Computed values

compound, method, remark, "reaction energy relative to isolated adsorbed species, without coadsorbate interactions [eV]"
reaction Si(CH3)3(N(CH3)2)* → Si(CH3)2(N(CH3)2)* + CH3* on Mo(110), r2SCAN+rVV10//rev-vdW-DF2, not checked against measurements, -1.51
surface reaction CH₃N_ads → CH₂N_ads + H_ads on single-crystal Ru(101̄1), RPBE//rev-vdW-DF2, not checked against measurements, 0.20